r2SCAN+rVV10 predicts that monoclinic BiInSe2 [C2/m] has a real dielectric function ε_1(633 nm) of 14 and an imaginary part of the relative permittivity at 633 nm of 6.7. r2SCAN gives monoclinic In5Ga2Sn4 [P2/m] a mean atoms-in-molecules (AIM) basin volume for In of 26.1 Å³, a mean atoms-in-molecules (AIM) basin volume for Ga of 20.3 Å³ and a mean atoms-in-molecules (AIM) basin volume for Sn of 27.3 Å³. r2SCAN+rVV10 gives SrZnSb2 [I4/mmm] a DOS at the Fermi level of 0.13 per eV per atom. r2SCAN predicts that tetragonal MgAu5Ga [P4/mmm] has an Au-5d N(E_F) per eV per Au atom of 0.083, a Ga-4s N(E_F) per eV per Ga atom of 0.12 and a Ga-4p N(E_F) per eV per Ga atom of 0.37.